Simulation summary

r2SCAN+rVV10 run on trigonal Rb₃AlV₂O₈ in #164 finished: density = 4.06 g/cm³, energy above competing phases = 18 meV/atom, cohesive energy = 5.44 eV/atom
r²SCAN run on hexagonal LaRhSb in #194 finished: magnetic moment = 0.0 μB/atom
r2SCAN+U run on monoclinic CoVO(PO₄) in #15 finished: volume = 11 Å³/atom
r²SCAN run on TmNi2Sn in Pnma finished: volume = 18 Å³/atom
r²SCAN run on hexagonal SrNb₂O₆ in #176 finished: magnetic moment = 0.0 μB/atom
r²SCAN run on monoclinic MnZnSb in #11 finished: largest atomic moment = 3.66 μB, magnetisation = 0.00 T, size of the spin polarisation at Fermi level = 0.0 %, lead of parallel spins over the best other order = -20 meV per magnetic atom
r²SCAN run on orthorhombic KAsO₂ in #57 finished: electronic permittivity by r2SCAN = 3.00
r²SCAN run on ScCo3C in Cmcm finished: magnetic moment = 0.0 μB/atom
r2SCAN+U+rVV10 fit to orders run on trigonal LiMnTiI₆ in #149, transition: Néel finished: Curie-Weiss temperature by the fit to orders = 5 K
r2SCAN+rVV10 run on monoclinic KCr₃As₃ in #11, non-spin-polarized finished: volume = 20 Å³/atom
r²SCAN run on hexagonal CsCuCl₃ in #178 finished: density = 3.62 g/cm³, energy above competing phases = -21 meV/atom, cohesive energy = 3.11 eV/atom
r²SCAN run on orthorhombic Nd₂GaGe₂ in #63 finished: density = 7.10 g/cm³, energy above competing phases = 8 meV/atom, states at Fermi level = 0.39 per eV per atom
r2SCAN+U run on KMnWF6 in Pmmm finished: volume = 16 Å³/atom
HSE run on hexagonal Cs₃Sn₃Bi in #173 finished: theoretical band gap = 1.5 eV
r2SCAN+D4 run on monoclinic POCl₂F in #14 finished: density = 2.14 g/cm³, energy above competing phases = 10 meV/atom
r²SCAN run on hexagonal Ta₅Ge₃C in #193 finished: mean energy of a set of vacancies = 0.99 eV
r²SCAN run on BaScCo4P4 in P4/mmm finished: formation energy = -0.9 eV/atom
r2SCAN+rVV10 run on rhombohedral PbPtCl₆ in #166 finished: formation energy = -0.9 eV/atom
r²SCAN run on RbBC4N4 in I41/a finished: magnetic moment = 0.0 μB/atom
r²SCAN run on Ti6Al2CO in Fm-3m finished: density = 4.33 g/cm³, cohesive energy = 5.56 eV/atom, states at Fermi level = 1.00 per eV per atom
HSE run on La2SeS2 in Pnma finished: volume = 26 Å³/atom
GGA-PBE run on orthorhombic ScCoAl in #63 finished: density = 4.71 g/cm³, energy above competing phases = 2 meV/atom, cohesive energy = 4.69 eV/atom, states at Fermi level = 0.92 per eV per atom
r²SCAN run on cubic SrAu₂ in #227 finished: bulk modulus = 71 GPa
r²SCAN run on monoclinic LiBe₆H₁₃ in #15 finished: theoretical band gap = 4.9 eV
r²SCAN run on HfVAl in R-3m, no spin finished: density = 8.44 g/cm³, cohesive energy = 5.17 eV/atom, states at Fermi level = 0.868 per eV per atom
r²SCAN run on hollandite-type KCr₄O₈ finished: magnetic moment = 0.7 μB/atom [measured: saturation moment per atom = 0.68 μB]
HSEsol run on tetragonal K₂CdSiS₄ in #121 finished: magnetic moment = 0.0 μB/atom
GGA-PBE run on orthorhombic ScRh₂Si in #62 finished: magnetic moment = 0.0 μB/atom
HSE run on AgInI2 in I4/mcm finished: magnetic moment = 0.0 μB/atom
r²SCAN run on orthorhombic VNiB in #62 finished: magnetic moment = 0.0 μB/atom
GGA-PBE run on tetragonal Cu₂WTe₄ in #121 finished: theoretical least direct gap = 0.84 eV
r2SCAN+rVV10 run on cubic MoO₃, non-spin-polarized finished: bulk modulus = 235 GPa